Computed values

Q: What does PBEsol give for MgAgP (P4/nmm)?
A: The C44 is 39.32 GPa, the Poisson's ratio (Voigt–Reuss–Hill average) is 0.319, the isotropic aggregate V_P is 5.116 km/s, the shear sound speed (polycrystalline) is 2.640 km/s and the Debye temperature (elastic) is 340.5 K.

Task: estimate the rVV10 result for Sn3ZnO4 (Amm2) (under biaxial strain of -1% in the (001) plane).
Answer: strain energy 1.770 meV per atom and mean in-plane stress (negative in compression) -1.566 GPa